DFT results

[hybrid DFT (HSE06)] GaN (gallium mononitride), pair made of Mn at the Ga position and B at the Ga position (MnGa–BGa), charge +2, spin 1, about Cs symmetry, nucleus: Ga with 4 N at 1.94 to 2.02 Å, 3.18 Å from the atom with the most spin, mean of 2 alike (remark: the isotropic part lacks core polarization): isotropic hf interaction constant a of ⁶⁹Ga = 25.3 MHz, ⁶⁹Ga anisotropic hyperfine parameter b (A∥ = a + 2b) = 1.60 MHz